Computed values

| crystal | case | functional | remark | log10 of the uptake rate on TiN(100) over that on SiO2 (250 °C) | log10 of the uptake rate on TiN(100) over that on SiO2 (400 °C) | log10 of the uptake rate on TiN(100) over that on SiO2 (550 °C) |
|---|---|---|---|---|---|---|
| bare TiN(100) surface versus an amorphous SiO$_2$ surface with 4.1 OH per nm² | initial uptake of MoOF4 after the inhibitor aniline (100 Pa; a layer with a one-molecule gap in each cell wherever it stays), partial pressure of the precursor: 10 Pa | transition-state theory on rev-vdW-DF2//r2SCAN+rVV10 (no better than guessing on published processes) | this method missed its lab check on sticking probabilities; first steps on ideal surfaces, not a film's selectivity; one patch of a glass that a learned potential made; the slab has a lower form; this approach missed its lab check on selectivity; uptake on TiN(100) may be too high | 0.7 | 1.5 | 2.1 |